{"compound": "bare Mo(110)", "system": "MoO2Cl2 adsorbed on a full inhibitor layer of CF3C2H4SH (bound by CF3C2H4SH → C3H4SF3* + ½ H2; 5.9 per nm²), less one molecule per cell,, 1.54 nm² cell", "method": "r²SCAN+rVV10", "remark": "it binds more strongly between the inhibitors; the reference layer relaxed to a lower form", "minimum interatomic distance between O of the adsorbed molecule and H of the inhibitor layer [Å]": 2.35, "height of the precursor's Mo relative to the undisturbed layer's topmost non-H atom [Å]": 1.1, "net Bader charge of the adsorbed molecule [e]": -0.01}